Computed values

Within RPBE at r2SCAN's lattice, a complex of a carbon-on-arsenic substitution and a vacant arsenic site in zinc-blende aluminum arsenide (defect charge 0, Cs point symmetry) (remark: the defect has a further local mode, which wasn't calculated) is found to have an average distance between the defect C and its 3 neighbouring Al atoms in a supercell of 64 lattice sites sampled at a single k-point of 2.006 Å.